Compound, Symmetry, Case, Functional, Remark, Result
m-HfO2, -, "Ba–Ta complex (Ba_Hf–Ta_Hf), charge 0, spin 1/2, about C1 symmetry, nucleus: Hf with 7 O at 2.03 to 2.23 Å, 2.16 Å from the atom with the most spin", HSE06, this charge is never the stable one, N↑ − N↓ in the atom's Voronoi cell -0.007 electrons; PAW-sphere p spin population of the atom -0.001 electrons; N_d↑ − N_d↓ in the atom's PAW sphere -0.006 electrons
bare W(110), -, "C atom (in C5H5; bonded to H and 2 C, and to W of the surface; C-C 1.47 to 1.49 Å, C-surface W 2.13 Å; one of 2 alike) of the adsorbed product of the step CoCp2 → Co(C5H5)* + C5H5*, coverage 0.88 per nm²", RPBE ΔSCF on r2SCAN+rVV10 geometries, not checked against measurements; the product may have lower forms, E_B(C 1s) + Φ(adsorbate-free surface) − E_B(C 1s of C bonded to 4 H in gas-phase CH4) -2.44 eV
(101) face of α-cristobalite (SiO2) bearing 4.9 single silanols (≡Si–OH) per square nanometre, -, "reaction O-SiH2(NHtBu)* + OH → O-SiH(NHtBu)* + H2O (hydrogen abstraction by a radical; following O-H* + SiH2(NHtBu)2 → O-SiH2(NHtBu)* + tBuNH2; the grafted Si is bonded to one O of the surface), simulation cell of area 1.63 nm²", r2SCAN+rVV10, not checked against measurements, "E_rxn (non-interacting reactants to non-interacting products) -1.23 eV; ΔE (separated reactants → adsorbed products, before desorption) -1.41 eV; desorption energy of the gas-phase product 0.17 eV"
amorphous In-Ga-Zn oxide (In:Ga:Zn = 5:1:3), -, "O atom (bonded to 3 In and 1 Ga; 3.34 Å from the defect) at an O vacancy holding one H (charge -1; as H on metal; the missing O was bonded to 2 In and 2 Zn; nearest metals In at 1.7 Å, In at 2.0 Å, Zn at 2.3 Å, Zn at 2.9 Å and Ga at 3.6 Å)", LAK on r2SCAN geometries, "such values missed their lab check; a learned potential made the glass; it may ionize in a larger cell; metals trap two of the electrons, and in HSE06 such forms are almost never as stable as charge +1", ¹⁷O C_Q -2.61 MHz
post-reaction complex of the silylation NbBr5 + Si2Cl6 → Nb(SiCl3)Br4 + SiBrCl3 in the gas phase, -, multiplicity = 1, ωB97M-V//ωB97X-D3(BJ), not checked against measurements, ΔH(298 K) relative to separated reactants -22.7 kJ mol⁻¹
corundum (Al2O3), -, "In dopant on an Al site (In_Al), spin state with total moment 1 μB for defect charge +1 and 0 μB for defect charge 0", HISS + one-dimensional multiphonon theory with HSE06 coupling, "from an extrapolated curve; other routes probably dominate; such values missed their lab check badly, and real capture can be far faster", "direct multiphonon hole capture cross-section at 300 K, charge state 0 4e-18 cm²"
amorphous HfO2 on monolayer WSe2, -, O atom (bonded to 3 Hf at 2.04 to 2.16 Å; 3.1 Å from the defect's centre; 6.1 Å into the amorphous HfO2 from the other interface) at an O vacancy (charge 0; 6.4 Å into the amorphous HfO2 from the interface) in a stack, PBEsol ΔSCF on HSE06+D3(BJ) geometries, atoms' shifts narrowly missed their lab check; one small model of the interface, "O 1s BE shift (reference: mean peak position inside the amorphous HfO2, defect absent) -0.04 eV; oxygen 1s chemical shift excluding final-state screening, referred to the average photoemission line inside the amorphous HfO2 film without the defect -0.05 eV; final-state term in ΔE_B(O 1s), taking the interior mean of the defect-free amorphous HfO2 as zero 0.01 eV"
"4-atom Mg cluster on the bare, p(2×2)-reconstructed Si(100) surface with buckled dimers", -, before reaction with the surface, PBEsol, the same calculation in r2SCAN+rVV10 missed its lab check; may include a change of the surface itself; an atom lies within the surface, heaped or upright minus flat-lying energy difference 1.54 eV
substitutional Co on an Mo site at the coincidence interface between tetragonal MoSi2(110) and Si-terminated cubic 3C-SiC(111), -, "solute at the most open of the Mo sites, 0.71 nm² of interface per solute, matching 4:9 surface unit cells, rotated 0.1°, SiC at -2% and -2.3% strain", r2SCAN, "not checked against measurements; an idealized interface, with no sites tried inside the SiC", segregation energy relative to a substitutional site in bulk MoSi2 (negative = favorable segregation) -1.40 eV
the reaction MoO2I2* → MoOI2* + O* on Mo/Si-terminated tetragonal MoSi2(110), -, -, harmonic transition-state theory on RPBE//rev-vdW-DF2, "it probably has a faster way to split; no saddle, as the path falls straight to the products", "log₁₀ of the forward rate constant k_f (s⁻¹) at 200 °C 10.8; log₁₀ of the forward rate constant k_f (s⁻¹) at 300 °C 11.0; log₁₀ of the forward rate constant k_f (s⁻¹) at 400 °C 11.1; log10 of the reverse rate coefficient in s⁻¹ per surface site at 300 °C, for unit coverages of the reacting species 10.0; common logarithm of the reaction probability per molecule striking the surface from the gas at 300 °C 0.0"
the reaction CH3O* → CH3* + O* on Si-terminated HfSi(210) (axes b < c < a), -, -, RPBE//rev-vdW-DF2, a structure isn't fully relaxed, reaction barrier measured from the adsorbed reactant 1.66 eV
ScF3(100) surface at its five-coordinated site, -, "reaction Sc(OiPr)2* + F* → Sc vacancy + ScF(OiPr)2(g) at a top Sc atom (originally bonded to 5 F), cell area 1.62 nm²", r2SCAN+rVV10, not checked against measurements; a state may be metastable; includes a rearrangement of the surface; the vacancy's form may be peculiar to r2SCAN+rVV10, energy to desorb the etch product 5.76 eV
hexagonal La2O3, -, "Ge–O complex (Ge_La–O_i), charge 0, spin 1/2, about C1 symmetry, nucleus: O with 4 La at 2.31 to 2.62 Å, part of the defect, 5.65 Å from the atom with the most spin", r2SCAN on HSE06 geometries, this charge is never the stable one; in a test radical the isotropic part was over 25% off the all-electron value, isotropic ¹⁷O HFCC 0.01 MHz; ¹⁷O dipolar hyperfine coupling T (A∥ = a_iso + 2T) -0.06 MHz
substitutional Ag atom in the top layer of Mo(111), -, -, rev-vdW-DF2, this method missed its lab check on pure metals, substitution energy of Ag for Mo relative to bulk Ag and bulk Mo -0.24 eV; segregation energy relative to the equivalent site 5.2 Å below the surface (negative if this site is favored) -2.40 eV
2H-AlN, -, "Si–vacancy complex (Si_Al–v_N), charge -3, spin 1/2, about Cs symmetry, nucleus: Si with 3 Al at 2.32 to 2.35 Å and 2 N at 2.65 to 2.66 Å, part of the defect and with the most spin", HSE06, the isotropic part lacks core polarization, isotropic HFCC of ²⁹Si -901 MHz; anisotropic HF interaction constant b for ²⁹Si (defined by A∥ = a + 2b) -30.1 MHz
hydroxylated anatase TiO2(001) at a terminal OH coverage of 4.7 nm⁻², -, "surface Ti atom (bonded to 4 O, and to O of the adsorbate; 1.5 Å below the adsorbate-free surface's top heavy atom) beside reacted butanal (turned into C4H9O2 (with OH from the slab, on Ti)), surface coverage 0.78 nm⁻²", r2SCAN+rVV10, the real surface's full reconstruction is left out; other products may be lower, smallest bond length d(Ti–O) 1.77 Å; d_max(Ti–O) 2.03 Å; r(Ti_surf–O_ads) 1.83 Å
4H-SiC, -, "Ge–S complex (Ge_Si–S_C), on the C h site and the Si h site, net spin polarization 0 μB in the +2 charge state and 1 μB in the +1 charge state", DD-r2SCAN, the pair isn't bound at some charges; from an extrapolated curve; such values missed their lab check, "lattice relaxation energy in charge state +1, starting from the relaxed structure of charge state +2 0.43 eV; S_HR in charge state +1, from the geometry of charge state +2 8.3"
polar Pca2₁ HfO2 containing Ho on 6.25% of cation sites together with compensating O-site vacancies on 1.56% of O sites, -, "stress-free, one Hf30Ho2O63 SQS, most favourable unconstrained ferroelectric reversal path identified in a cell of 32 f.u.", HSE06 on r2SCAN+rVV10 geometries, not checked against measurements, polarization reversal barrier 60.7 meV per formula unit
clean C54-TiSi2(001) slab, -, "surface Si atom (bonded to 4 Ti and 2 Si, and to 2 C and Co of the adsorbate; level with the adsorbate-free surface's top heavy atom) beside intact adsorbed dicobalt hexacarbonyl tert-butylacetylene, surface coverage 0.64 nm⁻²", RPBE ΔSCF on r2SCAN+rVV10 geometries, "its lab check passed, but had no case like this; the thin slab distorts; the surface is metastable, as it has a lower form; partly dissociated, with a bond stretched by over 18%", "E_B(Si 2p3/2) (E_F = 0, calibrated to one experimental line) 99.74 eV; Si 2p3/2 binding energy shift relative to the substrate peak 0.66 eV"
WS2, P63/mmc, "2H polytype, in shear on (0001) along [2-1-10], other stresses relaxed", r2SCAN+rVV10, -, deformation energy (8.8% strain in shear) 4.8 meV per atom; deformation energy (10.5% strain in shear) 6.0 meV per atom
β-Ga2O3, "C2/m, No. 12", "Ca–Fe complex (Ca_Ga–Fe_Ga), charge +1, spin 3/2, on the Ga site with 6 O at a mean 2.00 Å and the Ga site with 6 O at a mean 2.00 Å, about C1 symmetry, nucleus: Ca with 6 O at 2.14 to 2.35 Å, part of the defect, 3.13 Å from the atom with the most spin", PBEsol on HSE06 geometries, the ground state is unsure, quadrupole coupling constant e²qQ/h of ⁴³Ca -3.97 MHz; N↑ − N↓ in the atom's Voronoi cell 0.006 electrons
β-Si3N4(0001) surface with 6.0 NH2/nm² and 6.0 NH/nm², -, "reaction N-H* + NiCp2 → N-Ni(C5H5)* + CpH (first ligand exchange), surface supercell of 1.50 nm²", r2SCAN+rVV10, not checked against measurements, precursor-state adsorption energy before reaction (negative = bound) -0.51 eV; E_rxn at the most stable site found (separated products vs. separated reactants) 0.56 eV
"O dangling bond, one Ge back-bond, near the GeO2/Ge(110) interface", -, "in the amorphous GeO2, 1.6 Å away from interface 1", HSE06, one site in one model; the defect moves or rebonds away from this site; its rebonding leaves an atom further out short of a bond; this method missed its lab check, isotropic 73Ge hyperfine parameter at the most spin-polarized atom in charge state 0 -121.4 MHz
the reaction Al(CH3)2Cl* → Al(CH3)2* + Cl* on Al-terminated γ-TiAl(110) precovered with 4.4 N(CH3)2 per nm², -, 1.37 nm² cell, RPBE//rev-vdW-DF2, "the saddle has no imaginary mode on a rigid slab; the layer rearranges into a higher form than its reference, and a lower one may exist; it binds differently on the clean surface", "transition-state energy relative to that on the clean surface, both referenced to the gas phase 2.33 eV"
amorphous GaZnO_x (Ga/Zn = 5/1), -, "Zn atom (bonded to 4 O; 3.79 Å from the defect) at an O vacancy (charge +2; the missing O was bonded to 2 Ga and 1 Zn; nearest metals Ga at 1.6 Å, Ga at 2.4 Å, Zn at 2.8 Å, Ga at 3.4 Å and Ga at 3.6 Å)", LAK on r2SCAN geometries, such values missed their lab check; a learned potential made the glass, ⁶⁷Zn quadrupolar coupling constant C_Q 11.0 MHz
amorphous InGaO_x (In/Ga = 1/5), -, "O atom (bonded to 1 In and 2 Ga; 3.73 Å from the defect) at an O vacancy holding two H (charge +2; as one H on metal and a hydroxyl; the missing O was bonded to 3 Ga; nearest metals Ga at 1.8 Å, Ga at 2.1 Å, Ga at 2.1 Å, Ga at 3.1 Å and Ga at 3.6 Å)", r2SCAN, "not checked against measurements; a learned potential made the glass; without the cell's charged background, about 0.2 eV higher per unit of positive charge; with the core hole its sign may differ", initial-state O 1s core-level binding energy shift relative to the O average in the defect-free film 0.30 eV; initial-state O 1s core-level binding energy shift relative to the same atom in the defect-free structure 0.17 eV
amorphous 3:1:1 indium-gallium-zinc oxide, -, "Zn atom (bonded to 4 O; 3.91 Å from the defect) at interstitial H (charge -1; as H on metal; nearest metals In at 1.9 Å, In at 2.2 Å, Ga at 2.8 Å, Zn at 2.9 Å and In at 2.9 Å)", LAK on r2SCAN geometries, such values missed their lab check; a learned potential made the glass; usually not the lowest form at this charge, ⁶⁷Zn quadrupolar coupling constant C_Q 29.8 MHz
bond scission in Si3H8* to give SiH3SiH2* and SiH3* on Si-terminated NiSi2(111) with a pre-existing Cl adlayer of 8.7 atoms per nm², -, A = 1.15 nm², harmonic transition-state theory on rev-vdW-DF2, "this method missed its lab check on clean surfaces' barriers; the surface itself rearranges; the layer rearranges into a higher form than its reference, and a lower one may exist; an adsorbed state may be short-lived; no saddle, and the path may rise further", "log10 of the reverse rate coefficient in s⁻¹ per surface site at 300 °C, for unit coverages of the reacting species 4.2"
adsorbed Al(CH3)2F on the Al-terminated ZrAl3(110) slab in the D0₂₃ structure, -, -, detailed balance with unit sticking on optB88-vdW//rev-vdW-DF2, "the same calculation in rev-vdW-DF2 missed its lab check on binding energies; some starts fell apart, so it may be short-lived", "desorption rate constant at 200 °C, log10(k/s⁻¹) 2.8; desorption rate constant at 300 °C, log10(k/s⁻¹) 5.4; desorption rate constant at 400 °C, log10(k/s⁻¹) 7.2"
the gas-phase dissociation PtHMe(cod) → PtMe(cod) + H, -, "cod: 1,5-cyclooctadiene", B2GP-PLYP-D3(BJ)//ωB97X-D3(BJ), not checked against measurements, 0 K bond dissociation energy 3.46 eV
zinc-blende GaP, -, "O dopant on a P site (O_P), charge +1, C3v symmetry, local vibrational mode: the 2nd highest of 2 found about its light atoms, in a phonon gap", r2SCAN, "its lab check passed, but had no case like this", harmonic wavenumber shift Δν on substituting ¹⁸O for ¹⁶O at the defect's oxygen site -9.5 1/cm
C-type Y2O3, -, "F–Hf complex (F_O–Hf_Y), charge -1, spin 1/2, on the Y site with 6 O at a mean 2.28 Å, about C1 symmetry, nucleus: Y with 5 O at 2.22 to 2.36 Å and 1 F at 2.32 Å, with the most spin", HSE06, "hardly checked against measurements for such a metal; the orbital term is left out, and may be large; the isotropic part lacks core polarization", smallest-magnitude principal component of A(⁸⁹Y) -50.2 MHz; ⁸⁹Y principal hyperfine coupling constant (intermediate in magnitude) -50.8 MHz; yttrium-89 principal hyperfine coupling of greatest magnitude -59.4 MHz